{"compound": "trigonal MgZn2S2Se", "space_group": "P3m1", "system": "at 2 GPa", "method": "GGA-PBE", "volumetric strain [%]": -3.064}
{"compound": "hexagonal ordered Nb0.5Ta0.5MoS4", "space_group": "P-6m2", "system": "at 1 GPa", "method": "r²SCAN+D3(BJ)", "volumetric strain [%]": -1.976}